PBEsol predicts that a (010)-oriented Mn2PAs surface [Pmc2_1] (film thickness 17.7 Å) has a surface energy σ of 2.20 J/m^2.
WC predicts that the (001) surface of TiAu2 [I4/mmm] (12.7 Å film) (remark: doubtful: it includes the strain energy of another functional's geometry) has a surface energy σ of 1.93 J/m^2.
PBE gives a (100)-oriented WMoSi4 surface [C2/m] (film thickness 3.9 Å) (remark: doubtful: it includes the strain energy of another functional's geometry) a surface energy σ of 2.42 J/m^2.
SevenNet-l3i5 (machine-learned potential) gives a (101)-oriented Zr4CuHg surface [P4/mmm] (film thickness 6.2 Å) a surface energy σ of 1.14 J/m^2.
MACE-MPA-0 (machine-learned potential) predicts that a (001)-oriented TiTa2Si6 surface [C222] (film thickness 13.1 Å) has a surface energy σ of 1.98 J/m^2.
SCAN gives a (0001)-oriented Te surface [P3_121] (film thickness 6.0 Å) a surface energy σ of 0.23 J/m^2.
PET-OMat-S (machine-learned potential) predicts that a (11-20)-oriented InGaAlAs3 surface [P3m1] (film thickness 10.3 Å) has a surface energy σ of 0.52 J/m^2.
MACE-MPA-0 (machine-learned potential) gives a (11-20)-oriented HfAuGa surface [P-6m2] (film thickness 4.5 Å) a surface energy σ of 1.25 J/m^2.
MACE-MPA-0 (machine-learned potential) predicts that the (100) surface of Ga3SbS4 [I4/mmm] (8.1 Å film) has a surface energy σ of 0.04 J/m^2.
PET-OMAD-S (machine-learned potential) predicts that a (001)-oriented InScO3 surface [C2/m] (film thickness 13.1 Å) has a surface energy σ of 0.81 J/m^2.
r²SCAN predicts that a (010)-oriented Ni2GeSi surface [Pmc2_1] (film thickness 5.6 Å) (remark: doubtful: it includes the strain energy of another functional's geometry) has a surface energy σ of 2.13 J/m^2.
PBE gives a (001)-oriented lacunar spinel V4GaS8 surface [F-43m] (film thickness 14.6 Å) a surface energy σ of 0.27 J/m^2.
WC gives a (001)-oriented AuSn2 surface [I4/mmm] (film thickness 6.5 Å) (remark: doubtful: it includes the strain energy of another functional's geometry) a surface energy σ of 0.36 J/m^2.
PET-MAD-S 1.6 (machine-learned potential) predicts that the (110) surface of ScInN2 [P4/mmm] (9.1 Å film) has a surface energy σ of 1.13 J/m^2.
PBE predicts that the (10-10) surface of NiCu2Al3 [P-3m1] (7.1 Å film) (remark: doubtful: it includes the strain energy of another functional's geometry) has a surface energy σ of 1.31 J/m^2.
LAK gives a (101)-oriented Na4SSe surface [P4/mmm] (film thickness 11.5 Å) (remark: doubtful: it includes the strain energy of another functional's geometry) a surface energy σ of 0.30 J/m^2.
LDA gives a (100)-oriented C54 TiGe2 surface (film thickness 8.7 Å) (remark: doubtful: it includes the strain energy of another functional's geometry) a surface energy σ of 1.85 J/m^2.
PBEsol predicts that a (001)-oriented ReSTe surface [F-43m] (film thickness 15.0 Å) has a surface energy σ of 0.64 J/m^2.
PBEsol predicts that the (11-20) surface of wurtzite GaP [P63mc] (5.7 Å film) has a surface energy σ of 0.83 J/m^2. Measurements on GaP (zinc-blende, F-43m) find a surface energy of 1.9 J/m² ((110) face).
PET-OMat-S (machine-learned potential) gives a (010)-oriented Pd2Ga surface [Pnma] (film thickness 6.2 Å) a surface energy σ of 1.32 J/m^2.
PBE+D3 predicts that a (010)-oriented Ge2N2O surface [Cmc2_1] (film thickness 11.6 Å) (remark: doubtful: it includes the strain energy of another functional's geometry) has a surface energy σ of 1.58 J/m^2.
PET-OMat-S (machine-learned potential) gives the (010) surface of Nb2CN [C2/m] (7.9 Å film) a surface energy σ of 2.39 J/m^2.
PBE predicts that a (11-20)-oriented AgCrS2 surface [R3m] (film thickness 6.9 Å) (remark: doubtful: it includes the strain energy of another functional's geometry) has a surface energy σ of 0.65 J/m^2.
MEAM (force field) gives a (0001)-oriented Co2Ni surface [P-3m1] (film thickness 12.0 Å) a surface energy σ of 1.73 J/m^2.
PET-MAD-S 1.6 (machine-learned potential) gives the (110) surface of Pd [Fm-3m] (4.1 Å film) a surface energy σ of 1.88 J/m^2. When Pd (fcc, Fm-3m) is measured, the mean surface energy is 2.1 J/m².
revTPSS gives the (11-20) surface of InAlPSb [R3m] (4.3 Å film) (remark: doubtful: it includes the strain energy of another functional's geometry) a surface energy σ of 0.46 J/m^2.
LDA (VWN) predicts that a (110)-oriented L10 FePt surface [P4/mmm] (film thickness 5.7 Å) (remark: doubtful: it includes the strain energy of another functional's geometry) has a surface energy σ of 2.79 J/m^2.
PBE gives a (110) slab of roquesite (CuInS2) (film thickness 5.8 Å) (remark: doubtful: it includes the strain energy of another functional's geometry) a surface energy σ of 0.49 J/m^2.
PBEsol predicts that the (010) surface of wolframite-type ScTaO4 [P2/c] (11.4 Å film) has a surface energy σ of 0.94 J/m^2.
r2SCAN+rVV10+SOC predicts that a (010)-oriented PtNiSi2 surface [Pmc2_1] (film thickness 5.9 Å) (remark: doubtful: it includes the strain energy of another functional's geometry) has a surface energy σ of 2.45 J/m^2.
PBE gives a (11-20)-oriented HfSiC2 surface [P3m1] (film thickness 5.0 Å) a surface energy σ of 1.80 J/m^2.
PET-OMat-S (machine-learned potential) predicts that a (10-11)-oriented AlB2-type MoB2 surface (film thickness 6.1 Å) has a surface energy σ of 1.04 J/m^2.